At the MACE-MPA-0 (machine-learned potential) level, InGaNAs (Pmm2) (remark: doubtful: it relaxed to a cell whose proportions differ from the given one's by over 8%) shows a volume of 19.0 A^3/atom. At the GLLB-SC level, cubic perovskite caesium cadmium fluoride (Pm-3m) shows an average electron effective mass of 0.48 mₑ. According to PET-OMAD-S (machine-learned potential), Zn2AsH (P4/mmm) has a single-crystal elastic constant C44 of 24.69 GPa, a Poisson's ratio (Hill) of 0.341, a vL (polycrystal) of 4.460 km s⁻¹, a polycrystalline shear wave velocity of 2.191 km s⁻¹ and a Debye temperature ΘD from the average sound velocity of 305.1 K. According to PBEsol, YLuSi2O7 (C2) (+0.8% uniaxial strain along [001]) has a reciprocal of the direction-averaged inverse hole effective mass of 2.691 mₑ, a strain energy Es of 0.275 meV atom⁻¹ and a longitudinal stress in uniaxial tension (+) or compression (−) of 1.014 GPa.